Simulation summary

In3AlP4 (P-43m); r2SCAN+D3(BJ)-ATM; orientationally averaged effective hole mass (harmonic average) 0.265 m0
Al2BN3 (P3m1), at 6 GPa; r²SCAN; relative volume variation -2.371 %
InCu7O4 (P2/m), uniaxially strained by -1.5% along [001]; GGA-PBE (remark: doubtful: the gap is so narrow that the bands may be inverted); orientationally averaged effective hole mass (harmonic average) 0.989 m0
hexagonal Laves phase HfAl2, (0001)-plane biaxial strain: +2%; r²SCAN (remark: doubtful: the average over energy may be far from the value at the Fermi level itself, and can even change the other way); DOS near EF (about ±0.4 eV) 0.348 states/eV per atom
Hf2ZrSiO8 (I-4m2), constrained to the Hf2TiSiO8 lattice; GGA-PBE; conduction-band effective mass 0.65 m0
Au3AgSn4 (R3); GGA-PBE; unit-cell parameter a 8.754 Å; length of lattice vector c 8.282 Å; calculated density 10.64 g/cc; average nearest-neighbor distance 2.894 Å; smallest first-neighbour distance of silver 2.986 Å; distance from Ag to its farthest first-shell neighbor 3.175 Å
tetragonal perovskite PbTiO3, (001)-plane biaxial strain: +2%; GGA-PBEsol; ΔE vs. the undeformed cell 5.540 meV atom⁻¹
ordered Hg0.5Zn0.5S (P2); r²SCAN; orientationally averaged effective hole mass (harmonic average) 0.745 m0
AlB2-type YSi2; GGA-PBEsol (remark: without LO-TO splitting); top zone-centre optical mode 417 cm^-1
Si2GeO6 (C2); GW (G₀W₀@PBE); calculated bandgap 7.94 eV
ordered W0.5Mo0.5O3 (P21), uniaxially strained by -2.25% along [010]; SCAN; orientationally averaged effective hole mass (harmonic average) 1.638 m0
In4Te2SeS (P3m1), under biaxial strain of -4.5% in the (0001) plane, other dimensions fixed; LDA (remark: doubtful: the gap is so narrow that the bands may be inverted); orientationally averaged effective hole mass (harmonic average) 0.245 m0
VNbO5 (Pm), (001)-plane biaxial strain: +1.6%; LDA; calculated minimum direct energy gap 1.342 eV
SrCa3Zn2N4 (Amm2), under biaxial strain of +1.5% in the (001) plane, other dimensions fixed; SevenNet-0 (machine-learned potential); ΔE vs. the undeformed cell 3.236 meV atom⁻¹; average in-plane stress (tensile positive) 1.945 GPa
Mg2SnSiO6 (Cm); vdW-DF-cx (remark: doubtful); orientationally averaged effective hole mass (harmonic average) 5.545 m0
Pb4S2SeTe (R3m); MACE-MPA-0 (machine-learned potential); heat of formation -0.51 eV atom⁻¹